Calculated properties

formula & symmetry & system & method & remark & average volume per atom [Å^3/atom] \\
\hline
CTe$_2$ & P4$_2$/mnm & at 0.5 GPa & rVV10 & doubtful: it relaxed to a cell whose proportions differ from the given one's by over 8% & 33 \\
thallium platinum bismuth oxide (TlPtBiO$_6$) & P312 & - & MACE-MPA-0 (machine-learned potential) & - & 14 \\
Mn4GaAlN2 & P-6m2 & - & GGA-PBEsol & - & 10 \\
C$_8$H$_{24}$Ga$_2$N$_2$ & P2$_1$/c & - & r²SCAN+D3(BJ) & - & 9 \\